## Ag self-diffusion in the Σ5 (210)[001] symmetric tilt GB of fcc Ag
DFT (PBEsol) results
remark: the same calculation in r2SCAN missed its lab check
Ag monovacancy formation energy: 0.23 eV
E^f_SIA (Ag): 0.33 eV